Simulation summary

| Crystal | Symmetry | Method | Lattice constant a [Å] | Lattice constant b [Å] | Lattice constant c [Å] | Density [g/cm³] | Mean distance to the nearest neighbour [Å] | Β of the conventional cell [°] |
|---|---|---|---|---|---|---|---|---|
| Bi2F8Hg | C2/m | r2SCAN meta-GGA | 10.57 | 7.405 | 4.636 | 7.497 | 2.216 | 109.9 |